Within r²SCAN shifted to the HSE06 gap, orthorhombic Ba2OF2 in Ibam is found to have a lowest photon energy with direct absorption coefficient α_dir ≥ 1 μm⁻¹ of 4.63 eV, a computed absorption edge offset above Eg of 0.33 eV, a lowest photon energy with direct absorption coefficient α_dir ≥ 10 μm⁻¹ of 5.75 eV, an absorption coefficient at 589 nm from direct transitions of 0.00 per μm and a maximum theoretical PV efficiency for a 0.5-micrometer-thick absorber (direct absorption only) of 0.0 %.

monoclinic silver hafnium fluoride (Ag2HfF6) in C2/c was studied in r²SCAN shifted to the HSE06 gap, where its lowest photon energy with direct absorption coefficient α_dir ≥ 1 μm⁻¹ equals 4.97 eV, its computed absorption edge offset above Eg equals 0.81 eV, its lowest photon energy with direct absorption coefficient α_dir ≥ 10 μm⁻¹ equals 6.90 eV, its absorption coefficient at 589 nm from direct transitions equals 0.00 per μm and its maximum theoretical PV efficiency for a 0.5-micrometer-thick absorber (direct absorption only) equals 0.0 %.

Within r²SCAN+rVV10 shifted to the HSE06 gap, monoclinic potassium sodium thallium chloride (KNaTl2Cl4) in P2/m is found to have a lowest photon energy with direct absorption coefficient α_dir ≥ 1 μm⁻¹ of 4.43 eV, a computed absorption edge offset above Eg of 0.44 eV, a lowest photon energy with direct absorption coefficient α_dir ≥ 10 μm⁻¹ of 4.98 eV, an absorption coefficient at 589 nm from direct transitions of 0.00 per μm and a maximum theoretical PV efficiency for a 0.5-micrometer-thick absorber (direct absorption only) of 0.0 %.

Within r²SCAN shifted to the HSE06 gap with spin–orbit coupling, monoclinic bismuth gallium aluminum oxide (BiGa2AlO6) in C2/c is found to have a lowest photon energy with direct absorption coefficient α_dir ≥ 1 μm⁻¹ of 4.27 eV, a computed absorption edge offset above Eg of 0.38 eV, a lowest photon energy with direct absorption coefficient α_dir ≥ 10 μm⁻¹ of 4.50 eV, an absorption coefficient at 589 nm from direct transitions of 0.00 per μm and a maximum theoretical PV efficiency for a 0.5-micrometer-thick absorber (direct absorption only) of 0.0 %.

Within r²SCAN shifted to the HSE06 gap, trigonal potassium actinium chromium oxide (KAcCr2O8) in P-3m1 is found to have a lowest photon energy with direct absorption coefficient α_dir ≥ 1 μm⁻¹ of 4.29 eV, a computed absorption edge offset above Eg of 0.01 eV, a lowest photon energy with direct absorption coefficient α_dir ≥ 10 μm⁻¹ of 4.37 eV, an absorption coefficient at 589 nm from direct transitions of 0.00 per μm and a maximum theoretical PV efficiency for a 0.5-micrometer-thick absorber (direct absorption only) of 0.0 %.

Within r²SCAN+rVV10 shifted to the HSE06 gap, monoclinic C5H6CdCl3N3O2 in C2/c is found to have a lowest photon energy with direct absorption coefficient α_dir ≥ 1 μm⁻¹ of 3.37 eV, a computed absorption edge offset above Eg of 0.00 eV, a lowest photon energy with direct absorption coefficient α_dir ≥ 10 μm⁻¹ of 3.53 eV, an absorption coefficient at 589 nm from direct transitions of 0.00 per μm and a maximum theoretical PV efficiency for a 0.5-micrometer-thick absorber (direct absorption only) of 1.9 %.

triclinic Cs(H2SeO3)(HSeO3) in P1 was studied in r²SCAN shifted to the HSE06 gap, where its lowest photon energy with direct absorption coefficient α_dir ≥ 1 μm⁻¹ equals 5.77 eV, its computed absorption edge offset above Eg equals 0.05 eV, its lowest photon energy with direct absorption coefficient α_dir ≥ 10 μm⁻¹ equals 6.17 eV, its absorption coefficient at 589 nm from direct transitions equals 0.00 per μm and its maximum theoretical PV efficiency for a 0.5-micrometer-thick absorber (direct absorption only) equals 0.0 %.

trigonal rubidium bismuth manganese chloride (RbBiMnCl6) in P-31c was studied in r²SCAN+U+rVV10 shifted to the HSE06 gap, where its lowest photon energy with direct absorption coefficient α_dir ≥ 1 μm⁻¹ equals 4.80 eV, its computed absorption edge offset above Eg equals 0.03 eV, its lowest photon energy with direct absorption coefficient α_dir ≥ 10 μm⁻¹ equals 5.04 eV, its absorption coefficient at 589 nm from direct transitions equals 0.00 per μm and its maximum theoretical PV efficiency for a 0.5-micrometer-thick absorber (direct absorption only) equals 0.0 %.

Within r²SCAN+U shifted to the HSE06 gap, BaGd2NiO5 in Immm is found to have a lowest photon energy with direct absorption coefficient α_dir ≥ 1 μm⁻¹ of 4.46 eV, a computed absorption edge offset above Eg of 0.87 eV, a lowest photon energy with direct absorption coefficient α_dir ≥ 10 μm⁻¹ of 4.99 eV, an absorption coefficient at 589 nm from direct transitions of 0.00 per μm and a maximum theoretical PV efficiency for a 0.5-micrometer-thick absorber (direct absorption only) of 0.0 %.

Within r²SCAN shifted to the HSE06 gap, monoclinic Li2ZrO3 in C2/c is found to have a lowest photon energy with direct absorption coefficient α_dir ≥ 1 μm⁻¹ of 6.03 eV, a computed absorption edge offset above Eg of 0.50 eV, a lowest photon energy with direct absorption coefficient α_dir ≥ 10 μm⁻¹ of 6.38 eV, an absorption coefficient at 589 nm from direct transitions of 0.00 per μm and a maximum theoretical PV efficiency for a 0.5-micrometer-thick absorber (direct absorption only) of 0.0 %.

Within r²SCAN shifted to the HSE06 gap, orthorhombic CmClF2 in Cmcm is found to have a lowest photon energy with direct absorption coefficient α_dir ≥ 1 μm⁻¹ of 6.63 eV, a computed absorption edge offset above Eg of 0.28 eV, a lowest photon energy with direct absorption coefficient α_dir ≥ 10 μm⁻¹ of 7.29 eV, an absorption coefficient at 589 nm from direct transitions of 0.00 per μm and a maximum theoretical PV efficiency for a 0.5-micrometer-thick absorber (direct absorption only) of 0.0 %.

monoclinic barium bismuth niobium oxide (Ba2BiNbO6) in C2/m was studied in r²SCAN shifted to the HSE06 gap with spin–orbit coupling, where its lowest photon energy with direct absorption coefficient α_dir ≥ 1 μm⁻¹ equals 2.84 eV, its computed absorption edge offset above Eg equals 0.12 eV, its lowest photon energy with direct absorption coefficient α_dir ≥ 10 μm⁻¹ equals 3.41 eV, its absorption coefficient at 589 nm from direct transitions equals 0.00 per μm and its maximum theoretical PV efficiency for a 0.5-micrometer-thick absorber (direct absorption only) equals 6.5 %.

Within r²SCAN shifted to the HSE06 gap, monoclinic Hg(AsF6)Cl in C2 is found to have a lowest photon energy with direct absorption coefficient α_dir ≥ 1 μm⁻¹ of 3.93 eV, a computed absorption edge offset above Eg of 0.24 eV, a lowest photon energy with direct absorption coefficient α_dir ≥ 10 μm⁻¹ of 4.39 eV, an absorption coefficient at 589 nm from direct transitions of 0.00 per μm and a maximum theoretical PV efficiency for a 0.5-micrometer-thick absorber (direct absorption only) of 0.1 %.

Within r²SCAN+U shifted to the HSE06 gap, 2H-CuCrO2 is found to have a lowest photon energy with direct absorption coefficient α_dir ≥ 1 μm⁻¹ of 3.73 eV, a computed absorption edge offset above Eg of 0.37 eV, a lowest photon energy with direct absorption coefficient α_dir ≥ 10 μm⁻¹ of 3.93 eV, an absorption coefficient at 589 nm from direct transitions of 0.00 per μm and a maximum theoretical PV efficiency for a 0.5-micrometer-thick absorber (direct absorption only) of 0.6 %.

monoclinic thulium tantalum oxide (TmTaO4) in P2/c was studied in r²SCAN shifted to the HSE06 gap (remark: 4f levels left out), where its lowest photon energy with direct absorption coefficient α_dir ≥ 1 μm⁻¹ equals 6.13 eV, its computed absorption edge offset above Eg equals 0.41 eV, its lowest photon energy with direct absorption coefficient α_dir ≥ 10 μm⁻¹ equals 6.35 eV, its absorption coefficient at 589 nm from direct transitions equals 0.00 per μm and its maximum theoretical PV efficiency for a 0.5-micrometer-thick absorber (direct absorption only) equals 0.0 %.

Within r²SCAN shifted to the HSE06 gap, Ba2CaO2F2 in I4/mmm is found to have a lowest photon energy with direct absorption coefficient α_dir ≥ 1 μm⁻¹ of 5.47 eV, a computed absorption edge offset above Eg of 1.19 eV, a lowest photon energy with direct absorption coefficient α_dir ≥ 10 μm⁻¹ of 6.10 eV, an absorption coefficient at 589 nm from direct transitions of 0.00 per μm and a maximum theoretical PV efficiency for a 0.5-micrometer-thick absorber (direct absorption only) of 0.0 %.

Within r²SCAN shifted to the HSE06 gap, orthorhombic Li2ZnN2H2 in Pbcn is found to have a lowest photon energy with direct absorption coefficient α_dir ≥ 1 μm⁻¹ of 3.23 eV, a computed absorption edge offset above Eg of 0.05 eV, a lowest photon energy with direct absorption coefficient α_dir ≥ 10 μm⁻¹ of 4.13 eV, an absorption coefficient at 589 nm from direct transitions of 0.00 per μm and a maximum theoretical PV efficiency for a 0.5-micrometer-thick absorber (direct absorption only) of 2.5 %.

Within r²SCAN shifted to the HSE06 gap, trigonal BaCa2MgSi2O8 in P-3 is found to have a lowest photon energy with direct absorption coefficient α_dir ≥ 1 μm⁻¹ of 7.10 eV, a computed absorption edge offset above Eg of 0.17 eV, a lowest photon energy with direct absorption coefficient α_dir ≥ 10 μm⁻¹ of 7.67 eV, an absorption coefficient at 589 nm from direct transitions of 0.00 per μm and a maximum theoretical PV efficiency for a 0.5-micrometer-thick absorber (direct absorption only) of 0.0 %.

triclinic C14H16FN5O3 in P-1 was studied in r²SCAN+rVV10 shifted to the HSE06 gap, where its lowest photon energy with direct absorption coefficient α_dir ≥ 1 μm⁻¹ equals 3.30 eV, its computed absorption edge offset above Eg equals 0.05 eV, its lowest photon energy with direct absorption coefficient α_dir ≥ 10 μm⁻¹ equals 3.50 eV, its absorption coefficient at 589 nm from direct transitions equals 0.00 per μm and its maximum theoretical PV efficiency for a 0.5-micrometer-thick absorber (direct absorption only) equals 2.2 %.

Within r²SCAN shifted to the HSE06 gap, tetragonal Gd2Si2O7 in P4_12_12 is found to have a lowest photon energy with direct absorption coefficient α_dir ≥ 1 μm⁻¹ of 6.89 eV, a computed absorption edge offset above Eg of 0.25 eV, a lowest photon energy with direct absorption coefficient α_dir ≥ 10 μm⁻¹ of 7.06 eV, an absorption coefficient at 589 nm from direct transitions of 0.00 per μm and a maximum theoretical PV efficiency for a 0.5-micrometer-thick absorber (direct absorption only) of 0.0 %.

Within r²SCAN+U shifted to the HSE06 gap, MgNiP2O7 in C2 is found to have a lowest photon energy with direct absorption coefficient α_dir ≥ 1 μm⁻¹ of 5.71 eV, a computed absorption edge offset above Eg of 0.03 eV, a lowest photon energy with direct absorption coefficient α_dir ≥ 10 μm⁻¹ of 6.32 eV, an absorption coefficient at 589 nm from direct transitions of 0.00 per μm and a maximum theoretical PV efficiency for a 0.5-micrometer-thick absorber (direct absorption only) of 0.0 %.

Within r²SCAN+U shifted to the HSE06 gap, apatite-type Ba5Mn3O12F is found to have a lowest photon energy with direct absorption coefficient α_dir ≥ 1 μm⁻¹ of 3.64 eV, a computed absorption edge offset above Eg of 0.00 eV, a lowest photon energy with direct absorption coefficient α_dir ≥ 10 μm⁻¹ of 3.88 eV, an absorption coefficient at 589 nm from direct transitions of 0.00 per μm and a maximum theoretical PV efficiency for a 0.5-micrometer-thick absorber (direct absorption only) of 0.7 %.

Within r²SCAN shifted to the HSE06 gap, K3Tl(SeO4)2 in P-3m1 is found to have a lowest photon energy with direct absorption coefficient α_dir ≥ 1 μm⁻¹ of 5.13 eV, a computed absorption edge offset above Eg of 0.33 eV, a lowest photon energy with direct absorption coefficient α_dir ≥ 10 μm⁻¹ of 5.22 eV, an absorption coefficient at 589 nm from direct transitions of 0.00 per μm and a maximum theoretical PV efficiency for a 0.5-micrometer-thick absorber (direct absorption only) of 0.0 %.

Within r²SCAN+rVV10 shifted to the HSE06 gap, C7H5NdO7S in P-1 (remark: 4f levels left out) is found to have a lowest photon energy with direct absorption coefficient α_dir ≥ 1 μm⁻¹ of 4.41 eV, a computed absorption edge offset above Eg of 0.02 eV, a lowest photon energy with direct absorption coefficient α_dir ≥ 10 μm⁻¹ of 4.46 eV, an absorption coefficient at 589 nm from direct transitions of 0.00 per μm and a maximum theoretical PV efficiency for a 0.5-micrometer-thick absorber (direct absorption only) of 0.0 %.

Within r²SCAN shifted to the HSE06 gap, hexagonal scandium gallium oxide (ScGaO3) in P6_3/mmc is found to have a lowest photon energy with direct absorption coefficient α_dir ≥ 1 μm⁻¹ of 4.91 eV, a computed absorption edge offset above Eg of 0.20 eV, a lowest photon energy with direct absorption coefficient α_dir ≥ 10 μm⁻¹ of 6.16 eV, an absorption coefficient at 589 nm from direct transitions of 0.00 per μm and a maximum theoretical PV efficiency for a 0.5-micrometer-thick absorber (direct absorption only) of 0.0 %.

Within r²SCAN+rVV10 shifted to the HSE06 gap, Tl2HfI2Cl4 in C2/m is found to have a lowest photon energy with direct absorption coefficient α_dir ≥ 1 μm⁻¹ of 3.88 eV, a computed absorption edge offset above Eg of 0.14 eV, a lowest photon energy with direct absorption coefficient α_dir ≥ 10 μm⁻¹ of 3.99 eV, an absorption coefficient at 589 nm from direct transitions of 0.00 per μm and a maximum theoretical PV efficiency for a 0.5-micrometer-thick absorber (direct absorption only) of 0.1 %.

Within r²SCAN shifted to the HSE06 gap, tetragonal potassium thallium fluoride (K5TlF8) in I-4 is found to have a lowest photon energy with direct absorption coefficient α_dir ≥ 1 μm⁻¹ of 5.19 eV, a computed absorption edge offset above Eg of 0.12 eV, a lowest photon energy with direct absorption coefficient α_dir ≥ 10 μm⁻¹ of 5.61 eV, an absorption coefficient at 589 nm from direct transitions of 0.00 per μm and a maximum theoretical PV efficiency for a 0.5-micrometer-thick absorber (direct absorption only) of 0.0 %.

Within r²SCAN+U+rVV10 shifted to the HSE06 gap, monoclinic manganese neptunium chloride (MnNpCl5) in C2/c is found to have a lowest photon energy with direct absorption coefficient α_dir ≥ 1 μm⁻¹ of 3.73 eV, a computed absorption edge offset above Eg of 0.15 eV, a lowest photon energy with direct absorption coefficient α_dir ≥ 10 μm⁻¹ of 4.63 eV, an absorption coefficient at 589 nm from direct transitions of 0.00 per μm and a maximum theoretical PV efficiency for a 0.5-micrometer-thick absorber (direct absorption only) of 0.4 %.

Within r²SCAN shifted to the HSE06 gap, monoclinic sodium promethium bismuth sulfide (Na2PmBiS4) in P2/m (remark: 4f levels left out) is found to have a lowest photon energy with direct absorption coefficient α_dir ≥ 1 μm⁻¹ of 3.01 eV, a computed absorption edge offset above Eg of 0.37 eV, a lowest photon energy with direct absorption coefficient α_dir ≥ 10 μm⁻¹ of 3.62 eV, an absorption coefficient at 589 nm from direct transitions of 0.00 per μm and a maximum theoretical PV efficiency for a 0.5-micrometer-thick absorber (direct absorption only) of 4.2 %.

monoclinic rubidium potassium silver chloride (Rb3K4AgCl8) in C2/m was studied in r²SCAN+rVV10 shifted to the HSE06 gap, where its lowest photon energy with direct absorption coefficient α_dir ≥ 1 μm⁻¹ equals 5.85 eV, its computed absorption edge offset above Eg equals 1.05 eV, its lowest photon energy with direct absorption coefficient α_dir ≥ 10 μm⁻¹ equals 6.51 eV, its absorption coefficient at 589 nm from direct transitions equals 0.00 per μm and its maximum theoretical PV efficiency for a 0.5-micrometer-thick absorber (direct absorption only) equals 0.0 %.

YCoF7 in P21/c was studied in r²SCAN+U shifted to the HSE06 gap, where its lowest photon energy with direct absorption coefficient α_dir ≥ 1 μm⁻¹ equals 3.60 eV, its computed absorption edge offset above Eg equals 0.05 eV, its lowest photon energy with direct absorption coefficient α_dir ≥ 10 μm⁻¹ equals 4.19 eV, its absorption coefficient at 589 nm from direct transitions equals 0.00 per μm and its maximum theoretical PV efficiency for a 0.5-micrometer-thick absorber (direct absorption only) equals 0.8 %.

tetragonal cesium strontium calcium fluoride (Cs2SrCaF6) in P4/mmm was studied in r²SCAN shifted to the HSE06 gap, where its lowest photon energy with direct absorption coefficient α_dir ≥ 1 μm⁻¹ equals 8.85 eV, its computed absorption edge offset above Eg equals 0.18 eV, its lowest photon energy with direct absorption coefficient α_dir ≥ 10 μm⁻¹ equals 9.72 eV, its absorption coefficient at 589 nm from direct transitions equals 0.00 per μm and its maximum theoretical PV efficiency for a 0.5-micrometer-thick absorber (direct absorption only) equals 0.0 %.